First-principles data

Formula  Space group  Case  Functional  Remark  Result
Hf$_{2}$N$_{2}$O  Cm  shear strain of +2.25% between the [010] and [100] directions  PBEsol  -  harmonic mean of the directional hole effective masses 1.271 m_0; ΔE vs. the undeformed cell 2.683 meV/atom; τ$_{shear}$ 3.283 GPa
Hf$_{3}$ZrO$_{8}$  P$\bar{4}$m2  (100) plane strained biaxially by -1%  r²SCAN  doubtful  harmonic mean of the directional hole effective masses 1.215 m_0
beta-SiBr$_{4}$  -  +1.5% [001] uniaxial strain  r²SCAN+rVV10  -  harmonic mean of the directional hole effective masses 2.312 m_0
FeMg$_{3}$S$_{8}$  R$\bar{3}$  -  PBEsol  doubtful: the gap is so narrow that the bands may be inverted  harmonic mean of the directional hole effective masses 1.471 m_0
InAl$_{2}$N$_{3}$  Cc  (010) plane strained biaxially by -1.5%  PBEsol  -  harmonic mean of the directional hole effective masses 0.750 m_0; ΔE vs. the undeformed cell 5.708 meV/atom; mean in-plane stress (negative in compression) -5.020 GPa
ScTlS$_{2}$  P6$_{3}$/mmc  (10$\bar{1}$0) plane strained biaxially by +2.4%  PW91  -  harmonic mean of the directional hole effective masses 0.364 m_0
Ge2SiN4  R3m  -1.5% biaxial strain in the (0001) plane  PBE  -  harmonic mean of the directional hole effective masses 0.699 m_0; mean in-plane stress (negative in compression) -9.927 GPa
Tl$_{2}$Y$_{2}$S$_{3}$O  Pm  -  r²SCAN  -  harmonic mean of the directional hole effective masses 0.453 m_0